I substituting for Cl (site 2 of 2) in Cs4Cl3Br (Cmmm) (1 in 12) was studied in GGA-PBEsol, where its substitutional energy equals 0.72 eV. Within r²SCAN, Al substituting for Sn (4-fold site) in MgIr2Sn2 (P2/c, #13) (1 in 12) is found to have a substitutional energy of -0.74 eV. Within r2SCAN+rVV10, Sn substituting for Ti (site 1 of 2) in ZrTi2NbN4 (P4mm) (1 in 8) is found to have a substitutional energy of 6.45 eV. Within MACE-MPA-0 (machine-learned potential), Ag substituting for Pd (13-fold site) in Pd6Sn2Te (P-62m) (1 in 18) is found to have a substitutional energy of 0.74 eV. Se substituting for Cl (1-fold site) in diaboleite (H4Pb2CuO4Cl2) (1 in 4) was studied in WC (remark: doubtful: it includes the strain energy of another functional's geometry), where its substitutional energy equals 2.44 eV. Within MACE-MPA-0 (machine-learned potential), S substituting for I in SrHOI (P63mc, #186) (1 in 8) is found to have a substitutional energy of 1.57 eV. Within r²SCAN, W substituting for Ta in TaPd (P4/nmm, #129) (1 in 16) is found to have a substitutional energy of 1.23 eV. Y substituting for Ca in Ca2PtAu (Fm-3m, #225) (1 in 16) was studied in vdW-DF-cx (remark: doubtful: it includes the strain energy of another functional's geometry), where its substitutional energy equals -0.47 eV. Te substituting for Br in Ba2F2BrI (P4mm, #99) (1 in 4) was studied in r2SCAN+D3(BJ)-ATM, where its substitutional energy equals 3.29 eV. Within r²SCAN, Cu substituting for Ag in YAgS2 (P2/m, #10) (1 in 8) (remark: doubtful: it includes the strain energy of another functional's geometry) is found to have a substitutional energy of 0.02 eV. Within r2SCAN+rVV10, Rh substituting for Cu in Cu2Al3 (P-3m1, #164) (1 in 18) is found to have a substitutional energy of -2.66 eV. Within r²SCAN, C substituting for N (site 3 of 8) in ordered Ga0.25Al0.75BN2 (Cm, #8) (1 in 16) is found to have a substitutional energy of 4.65 eV. Co substituting for Zn in MgZnSn (Cmc21) (1 in 8) was studied in r²SCAN, where its substitutional energy equals 0.27 eV. P substituting for Sb (site 1 of 2) in FrRbSb3 (Fmmm) (1 in 18) was studied in SG4 (remark: doubtful: it relaxed to a cell whose proportions differ from the given one's by over 8%), where its substitutional energy equals 0.07 eV. Within HSE, N substituting for B (9-fold site) in ZrNbB2 (C2) (1 in 14) is found to have a substitutional energy of 1.39 eV. Ta substituting for Mn (next to 7 Al and 5 Mn) in γ2-Mn5Al8 (R3m) (1 in 10) was studied in HSE (remark: doubtful: it includes the strain energy of another functional's geometry), where its substitutional energy equals -0.77 eV. Ba substituting for Sr in ordered Sr0.5Ca0.5Bi3 (P4/mmm, #123) (1 in 4) was studied in HSE, where its substitutional energy equals -0.23 eV. Ni substituting for Ag in CaAgZnSi2 (I-4m2, #119) (1 in 5) was studied in HSE, where its substitutional energy equals -0.89 eV. Br substituting for S in 1T-NbS2 (P-3m1) (1 in 18) was studied in r2SCAN+D3(BJ), where its substitutional energy equals -0.58 eV. Zn substituting for Ga (next to 6 Ga, 6 Pd and 1 Pt) in PtPd3Ga4 (R3, #146) (1 in 16) was studied in r2SCAN+SOC (remark: doubtful: it includes the strain energy of another functional's geometry), where its substitutional energy equals 0.35 eV. Mg substituting for In (site 3 of 5) in Ca3In12Sn (P4/mmm, #123) (1 in 24) was studied in BEEF-vdW (remark: doubtful: it includes the strain energy of another functional's geometry), where its substitutional energy equals 0.16 eV. Within DFT-LDA, Na substituting for Ba (site 2 of 3) in Ba4Ta2O9 (P63/m, #176) (1 in 8) (remark: doubtful: it includes the strain energy of another functional's geometry) is found to have a substitutional energy of 3.79 eV. Cl substituting for S (site 3 of 3) in AgHg2BS4 (Pmn21, #31) (1 in 16) was studied in GGA-PBEsol, where its substitutional energy equals 0.52 eV. Zn substituting for Pt in SrPtGa3 (I4mm, #107) (1 in 5) was studied in rev-vdW-DF2 (remark: doubtful: it includes the strain energy of another functional's geometry), where its substitutional energy equals 1.29 eV.